First-principles data

Q: What does HSE06 give for bismuth on the aluminum site in a-O-Al-Hf (25 at.% Al and 12.5 at.% Hf, balance O) (remark: this method failed its lab check; a learned potential made the glass)?
A: The standard deviation over sites of the transition level above valence band (+2/+1) is 0.29 eV, the standard deviation over sites of the transition level above valence band (+1/0) is 0.36 eV, the standard deviation over sites of the transition level above valence band (0/-1) is 0.50 eV and the standard deviation over sites of the transition level above valence band (+2/0) is 0.32 eV.

Q: What does HSE06 give for Te on Ga's site in amorphous InGaZnO4 (remark: this method failed its lab check; a learned potential made the glass)?
A: The standard deviation over sites of the transition level above valence band (+3/+2) is 0.22 eV, the standard deviation over sites of the transition level above valence band (+2/+1) is 0.17 eV and the standard deviation over sites of the transition level above valence band (+3/+1) is 0.12 eV.

Task: estimate the HSE06 result for yttrium on the aluminum site in a-O-Al-Si (25 at.% Al and 12.5 at.% Si, balance O) (remark: this method failed its lab check; a learned potential made the glass; HSE06 spreads holes too much in silica; the carrier often lies away from the defect).
Answer: standard deviation over sites of the transition level above valence band (0/-1) 0.13 eV

Task: estimate the HSE06 result for magnesium on the zirconium site in a-O-Zr (33.3 at.% Zr, balance O) (remark: this method failed its lab check; a learned potential made the glass).
Answer: standard deviation over sites of the transition level above valence band (0/-1) 0.47 eV, standard deviation over sites of the transition level above valence band (-1/-2) 0.17 eV and standard deviation over sites of the transition level above valence band (0/-2) 0.19 eV